compound, symmetry, functional, calculated band-gap energy [eV]
monoclinic Zn₃Be₃S₂Se₄, Cm, r²SCAN, 2.97